DFT results

Formula & Symmetry & Case & Functional & Volume [Å³/atom] \\
\hline
YGaSnSi (yttrium gallium tin silicide) & P4/mmm & +2% isotropic strain within the (110) plane & HISS & 21.6 \\
BaPdAgBiSb & Pma2 & at 1.5 GPa & DFT (r2SCAN) & 26.2 \\
RhPdIn2 intermetallic & P4/mmm & P4/mmm ordering, 33% unlike pairs & DFT (r2SCAN) & 17.0 \\
Pd2Pb & P63/mmc & +1% biaxial strain in the (0001) plane & DFT (PBEsol) & 17.7 \\